Task: estimate the r²SCAN with HSE06 band edges result for Nb_{Zr} in Lu2ZrO5 (space group No. 63) (under the most favorable growth conditions for the defect).
Answer: defect formation energy ΔH_D,q (q = +1, E_F = E_V) -3.48 eV, defect formation energy ΔH_D,q (q = 0, E_F = E_V) 0.74 eV, defect formation energy ΔH_D,q (q = -1, E_F = E_V) 5.72 eV, defect formation energy ΔH_D,q (q = -2, E_F = E_V) 11.34 eV and defect formation energy ΔH_D,q (q = -3, E_F = E_V) 17.04 eV

Q: What does r²SCAN with HSE06 band edges give for W on In's site in AgInW2O8 (space group P2/c) (in the growth that favours it most) (remark: further charges may be stable)?
A: The defect formation energy ΔH_D,q (q = +3, E_F = E_V) is -2.42 eV, the defect formation energy ΔH_D,q (q = +2, E_F = E_V) is -0.68 eV, the defect formation energy ΔH_D,q (q = +1, E_F = E_V) is 1.61 eV and the defect formation energy ΔH_D,q (q = 0, E_F = E_V) is 4.43 eV.

Task: estimate the r²SCAN with HSE06 band edges result for Y on Ba's site in BaLa2O4 (space group Fd-3m) (in the growth that favours it most) (remark: further charges may be stable).
Answer: defect formation energy ΔH_D,q (q = +1, E_F = E_V) -2.63 eV and defect formation energy ΔH_D,q (q = -1, E_F = E_V) 7.36 eV

Q: What does r²SCAN with HSE06 band edges give for Ba_{i} in BaTe4O9 (space group No. 15) (under the most favorable growth conditions for the defect) (remark: further charges may be stable)?
A: The defect formation energy ΔH_D,q (q = +2, E_F = E_V) is -0.19 eV.

Task: estimate the r²SCAN with HSE06 band edges result for Mn_{Al} in CaAl2SiO6 (space group No. 9) (Wyckoff 4a (0.3, 0.4, 0.97), at the chemical potential limit that most favors the defect) (remark: further charges may be stable).
Answer: defect formation energy ΔH_D,q (q = +4, E_F = E_V) -2.49 eV, defect formation energy ΔH_D,q (q = +3, E_F = E_V) -3.19 eV, defect formation energy ΔH_D,q (q = +2, E_F = E_V) -3.33 eV, defect formation energy ΔH_D,q (q = +1, E_F = E_V) -1.79 eV and defect formation energy ΔH_D,q (q = 0, E_F = E_V) 1.31 eV

Task: estimate the r²SCAN+rVV10 with HSE06 band edges result for Mn_{Zn} in ordered Cd0.5Zn0.5Te (space group No. 122) (under the most favorable growth conditions for the defect).
Answer: defect formation energy ΔH_D,q (q = +1, E_F = E_V) 0.22 eV and defect formation energy ΔH_D,q (q = 0, E_F = E_V) 0.08 eV

Q: What does r²SCAN with HSE06 band edges give for O_{i} in LuBiO3 (space group No. 15) (under the most favorable growth conditions for the defect)?
A: The defect formation energy ΔH_D,q (q = +2, E_F = E_V) is -0.04 eV.

Q: What does r²SCAN with HSE06 band edges give for Pt_{Zr} in Ba2PtZrO6 (space group No. 225) (under the most favorable growth conditions for the defect) (remark: further charges may be stable)?
A: The defect formation energy ΔH_D,q (q = +1, E_F = E_V) is 1.26 eV.